compound; symmetry; theory; remark; formation energy from the elements [eV/atom]
Sc2CI2; P-3m1; rev-vdW-DF2; -; -1.17
Ca2Zn2GeSn; P-6m2; DFT (PBEsol); -; -0.51
VZrCN; P4mm; optB88-vdW; -; -1.20
Al4Ga2P3Sb3; P-4m2; PET-MAD-S 1.6+D3(BJ) (machine-learned potential); -; -0.36
Ge6SnSe8; R-3; BEEF-vdW; doubtful: it includes the strain energy of another functional's geometry; -0.19
SnGe9; I-4m2; vdW-DF-cx; doubtful: it includes the strain energy of another functional's geometry; 0.03
LuIn2Ga2N5; Immm; SevenNet-0 (machine-learned potential); -; -0.28
Al2Zn4Y3; C2/m; DFT (PBEsol); -; -0.46
CoIr2Nb; P4/mmm; PET-OMat-S (machine-learned potential); -; -0.44
NiCu5; P4/mmm; DFT (PBEsol); -; 0.01
GaAl3N3Sb; Cm; r2SCAN meta-GGA; -; -0.68
La2NiPdZn; Imm2; OFR2; doubtful: it includes the strain energy of another functional's geometry; -0.52
InScSe2; P-3m1; DFT-LDA; -; -1.16
C28H18N6; P-1; DFT-LDA; doubtful: it includes the strain energy of another functional's geometry; 0.06
Eu2Pt6Si; C2/m; r2SCAN meta-GGA; -; -0.94
HfSi5CGe5; P3m1; DFT (PBEsol); -; 0.33